{"compound": "BiSbSi2O7", "space_group": "C2", "method": "HSE06", "remark": "doubtful: the cell and its end members may not have kept one structure", "mixing energy relative to Bi2Si2O7 and Sb2Si2O7 in the C2/m structure [meV/atom]": -5.353}